Within PBEsol, rhombohedral F₆InSb (#148) is found to have a lowest optical phonon at the zone centre (negative if imaginary) of 65.72 cm⁻¹, a mean electronic relative permittivity of 2.810, a long-wavelength refractive index (mean over directions) of 1.676 and a birefringence (extraordinary less ordinary index) of 0.018.
rhombohedral AlGa₃P₂Sb₂ (#160) (uniaxial [112̄0] strain of +2.4%, laterally clamped) was studied in r2SCAN, where its lowest optical phonon at the zone centre (negative if imaginary) equals 43.86 cm⁻¹.
cubic Ti₆PdCd intermetallic (#200) was studied in PBEsol, where its lowest optical phonon at the zone centre (negative if imaginary) equals 123.1 cm⁻¹, its electron-phonon coupling constant λ equals 0.548 and its electrons' mean free path at 300 K equals 2.216 nm.
orthorhombic ISbZn (#63) was studied in r²SCAN+D3(BJ) (remark: doubtful: two programs disagree under rVV10), where its lowest optical phonon at the zone centre (negative if imaginary) equals 26.25 cm⁻¹.
Al5P2As2Sb (R3m) was studied in PBEsol, where its lowest optical phonon at the zone centre (negative if imaginary) equals 43.61 cm⁻¹.
Within r2SCAN, monoclinic AlInO₇Si₂ (#5) is found to have a lowest optical phonon at the zone centre (negative if imaginary) of 58.75 cm⁻¹, a mean electronic relative permittivity of 3.125 and a long-wavelength refractive index (mean over directions) of 1.768.
Within PBEsol, monoclinic calcium lanthanum tantalum oxide Ca₂LaTaO₆ (#12) is found to have a lowest optical phonon at the zone centre (negative if imaginary) of -38.64 cm⁻¹, a mean electronic relative permittivity of 4.510 and a long-wavelength refractive index (mean over directions) of 2.124.
Within HSE06, L10 PtV (+3% biaxial strain parallel to (100)) is found to have a lowest optical phonon at the zone centre (negative if imaginary) of 145.4 cm⁻¹.
Within SevenNet-0 (machine-learned potential), cubic TaIr₇ intermetallic (#225) is found to have a lowest optical phonon at the zone centre (negative if imaginary) of 55.61 cm⁻¹.
tetragonal barium ruthenium rhodium germanide Ba₂RuRhGe₂ (#115) (+0.5% uniaxial strain parallel to [100]) was studied in PBEsol, where its lowest optical phonon at the zone centre (negative if imaginary) equals 72.03 cm⁻¹.
orthorhombic B₂NP (#31) (-1.5% uniaxial strain parallel to [010]) was studied in r2SCAN, where its lowest optical phonon at the zone centre (negative if imaginary) equals 239.3 cm⁻¹, its mean lattice thermal conductivity at 300 K equals 54.00 W/(m K) and its mean lattice thermal conductivity at 300 K with a single isotope of each element equals 56.70 W/(m K).
trigonal lithium titanium nitride Li₂TiN₂ (#164) (-1.2% uniaxial strain parallel to [11̄00]) was studied in r2SCAN, where its lowest optical phonon at the zone centre (negative if imaginary) equals 107.8 cm⁻¹, its mean electronic relative permittivity equals 8.830 and its long-wavelength refractive index (mean over directions) equals 2.972.
tetragonal lithium copper aluminum selenide LiCuAl₂Se₄ (#82) was studied in optB88-vdW, where its lowest optical phonon at the zone centre (negative if imaginary) equals 68.47 cm⁻¹.
tetragonal cadmium tin selenide Cd₃SnSe₄ (#121) (-2% uniaxial strain parallel to [100]) was studied in PBEsol, where its lowest optical phonon at the zone centre (negative if imaginary) equals 29.98 cm⁻¹.
trigonal AlN₃PSb₃ (#156) was studied in PBEsol, where its lowest optical phonon at the zone centre (negative if imaginary) equals 49.58 cm⁻¹.
Within PBEsol, SrCdO2 (P3121) is found to have a lowest optical phonon at the zone centre (negative if imaginary) of 23.52 cm⁻¹, a mean electronic relative permittivity of 4.424 and a long-wavelength refractive index (mean over directions) of 2.103.
ZrNiCuSi2 (I-4m2) was studied in PBEsol, where its lowest optical phonon at the zone centre (negative if imaginary) equals 165.3 cm⁻¹, its resistivity from phonons at 300 K (in the basal plane) equals 11.87 μΩ cm, its resistivity from phonons at 300 K (along c) equals 12.42 μΩ cm, its electron-phonon coupling constant λ equals 0.172 and its electrons' mean free path at 300 K equals 14.41 nm.
cubic CoCu₄Sn intermetallic (#216) was studied in PET-OMat-S (machine-learned potential) (remark: not the ground state), where its lowest optical phonon at the zone centre (negative if imaginary) equals 27.46 cm⁻¹.
1T-niobium(IV) telluride (P = 2 GPa) was studied in rVV10, where its lowest optical phonon at the zone centre (negative if imaginary) equals 107.3 cm⁻¹.
Within HSE06, tetragonal GeO₈Ti₂Zr (#82) (cell parameters taken from Hf₂ZrGeO₈) is found to have a lowest optical phonon at the zone centre (negative if imaginary) of 22.85 cm⁻¹.
Within HSE06+D3(BJ), monoclinic Bi₃F₄O₄Sb (#8) is found to have a lowest optical phonon at the zone centre (negative if imaginary) of 40.37 cm⁻¹.
Within r2SCAN, rhombohedral potassium silver yttrium chloride KAg₂YCl₆ (#148) (cell parameters taken from KAg₂BiCl₆) is found to have a lowest optical phonon at the zone centre (negative if imaginary) of 33.67 cm⁻¹, a mean electronic relative permittivity of 2.703, a long-wavelength refractive index (mean over directions) of 1.644 and a birefringence (extraordinary less ordinary index) of -0.174.
Within r²SCAN+D3(BJ), HgGaBr4 (P-1) (at 3 GPa) is found to have a lowest optical phonon at the zone centre (negative if imaginary) of 25.23 cm⁻¹.
rhombohedral barium calcium sulfide BaCaS₂ (#166) (+1.6% biaxial strain parallel to (0001)) was studied in r2SCAN, where its lowest optical phonon at the zone centre (negative if imaginary) equals 104.9 cm⁻¹.